Calculated properties

Crystal	Symmetry	Method	Atomic volume [Å^3/atom]
VIrPb	F-43m	DFT (r2SCAN)	19.5
SnHf2SiO8	C2/m	DFT (r2SCAN)	11.1